First-principles data

| crystal | symmetry | functional | theoretical band gap [eV] |
|---|---|---|---|
| Ru2VO6 | P42/mnm, no. 136 | r2SCAN | 0.00 |